compound	space group	system	theory	remark	result
stannite ZnCu2GeTe4	-	Nb_{Ge}, substitution level 1/5	DFT-HSE06	-	total spin moment per cell 1 Bohr magnetons; maximum atom-resolved spin moment 0.819 Bohr magnetons
InGaAl3Sb5	Imm2	(010) surface, 4.4 Å film	HSEsol	-	EA 3.70 eV
sillimanite (Al2SiO5)	Pnma	C substituting for O (next to 1 Al and 1 Si), 1 in 20	DFT-r2SCAN	-	total spin moment per cell 2 Bohr magnetons; maximum atom-resolved spin moment 0.968 Bohr magnetons
SrMnIrP2	I-4m2	-	DFT-PBEsol	-	c33 85.76 GPa; c44 44.07 GPa; Hill-averaged Poisson ratio 0.257; polycrystalline longitudinal elastic wave velocity vl 4.698 km s⁻¹; isotropic aggregate VS 2.687 km s⁻¹; Debye temperature ΘD from the average sound velocity 343.5 K
CaAg3In	I4mm	(100) surface, 6.2 Å film	r²SCAN+SOC	doubtful: it includes the strain energy of another functional's geometry	specific surface energy 0.83 J m-2
tetragonal CoRhNb2	P4/mmm, tetragonal	-	r²SCAN-L	-	N(E) within ~0.2 eV of EF 0.941 states/eV per atom
trigonal discandium carbide	P-3m1, trigonal	Li_{Sc}, substitution level 1/18	DFT-HSE06	-	substitutional energy 1.49 eV
rhombohedral TeSe2	R-3m, rhombohedral	nanosheet, 2 layers thick	rSCAN	-	ionization potential (IP) 5.71 eV
Ta5Co	Cmmm	-	BEEF-vdW	-	calculated VBM–CBM gap 0.00 eV
Hf3ZrN2	P-3m1	-	DFT (LDA)	-	N(E) within ~0.4 eV of EF 0.691 states/eV per atom
orthorhombic PtV11(001) surface	Immm, orthorhombic	12.4 Å thick	r²SCAN+SOC	-	calculated VBM–CBM gap 0.00 eV
monoclinic In9Cu11	P2/m, monoclinic	Zn_{In} (site 1 of 5), substitution level 1/18	DFT-PBEsol	-	N(E) within ~0.4 eV of EF 0.255 states/eV per atom